Computed values

According to hybrid DFT (HSE06), KMgCoFe3O8 (P3) has a formation enthalpy of -1.7 eV/atom.
According to r2SCAN+rVV10, In2TeSe2 (I4_1md) has a computed minimum direct band gap of 1.77 eV.
At the DFT (r2SCAN) level, Nb2Rh2B3 (C2/c) shows an atomic volume of 11 Å^3/atom.
According to r2SCAN+rVV10, PdGaF7 (Imma) has a magnetic moment of 0.0 μB/atom.
At the r2SCAN+U+rVV10 level, CoSnF7 (Imma) shows a magnetic moment of 0.0 μB/atom.
According to DFT (r2SCAN), Ca2OSe (P4/nmm) has a computed energy band gap of 1.5 eV.
According to DFT (r2SCAN), Zr2GeN4 (Pbam) has an atomic volume of 11 Å^3/atom.
According to DFT-PBEsol, ScTi3Mn8 (R3m) has an atomic volume of 13 Å^3/atom.
According to DFT (r2SCAN), the (110) surface plane of Ag3NiPd6Se8 (P1) has an E_surf of 0.7 J/m^2.
According to r2SCAN+U, CdI2-type CoO2 has a computed minimum direct band gap of 1.78 eV.
According to r2SCAN+rVV10, Y2ZrN2S2 (P2/m) has an atomic volume of 18 Å^3/atom.
According to DFT (r2SCAN), rock-salt YO has a magnetic moment of 0.0 μB/atom.
At the optB86b-vdW level, CO2 phase V shows a mass density of 3.19 g/cc and an energy relative to the most stable decomposition products of 370 meV per atom. Experiment gives CO2 (cubic, Pa-3) a density of 1.56 g/cm³ (194 K).
At the DFT (r2SCAN) level, Zr3MoN5 (P-1) shows a magnetic moment of 0.0 μB/atom.
At the a learned potential, on a structure that it relaxed and DFT didn't level, CuAl2-type Fe2B (partner: Zn(0001)) shows a MLIP work of adhesion W_ad with Zn(0001) (MLIP-relaxed structure, no DFT relaxation) of 2.66 J/m^2.
According to r2SCAN+rVV10, CsNaMn2P2 (P4/nmm) has a computed energy band gap of 0.8 eV.